According to r2SCAN, BeCdSi2As4 (space group I-4) has a crystal density of 4.64 g/cm^3 and a ΔE vs. competing phases of 43 meV/atom.